Simulation summary

An O atom (bonded to 2 In and 2 Zn at 2.07 to 2.16 Å) in non-crystalline In–Ga–Zn oxide with [In]:[Ga]:[Zn] = 2:1:2 (no defects, quench #1) was studied in r2SCAN with semicore states (remark: such values missed their lab check; a learned potential made the glass), where its quadrupole coupling C_Q of ¹⁷O equals -1.65 MHz. An O atom (bonded to 1 In, 1 Ga and 1 Zn; 1.59 Å from the defect) at an O vacancy holding two H (charge +2; as one H on metal and a hydroxyl; the missing O was bonded to 3 In and 1 Zn; nearest metals Zn at 1.7 Å, In at 2.2 Å, In at 2.3 Å, In at 2.5 Å and Zn at 3.0 Å) in amorphous InGaZnO4 was studied in DFT-r2SCAN (remark: such values missed their lab check; a learned potential made the glass), where its quadrupole coupling C_Q of ¹⁷O equals 4.26 MHz and its field-gradient asymmetry η equals 0.85.